Simulation summary

We ran r2SCAN with half a core hole on an O atom (neighbours Zn at 1.95 Å (which has 4 O), Zn at 2.00 Å (4 O), Zn at 2.05 Å (4 O), In at 2.06 Å (6 O)) in low-density amorphous InGaZnO4 (4.75 g/cm³) (undefected host, quenched structure no. 3, broadening width 1 eV, energies corrected to reproduce the experimental peak in ZnO) (remark: not checked against measurements; a learned potential made the glass) and found that its peak absorption cross section at the oxygen K edge (1st peak out of 5) is 0.87 Mb, its O K-edge XAS intensity at the top of peak 2 of 5 (as a cross section) is 1.11 Mb, its σ_peak (O K-edge XAS, peak 3 of 5) is 0.87 Mb, its O K-edge NEXAFS peak height (absolute cross section, 4th of 5 peaks) is 0.64 Mb and its O K-edge NEXAFS peak height (absolute cross section, 5th of 5 peaks) is 0.47 Mb.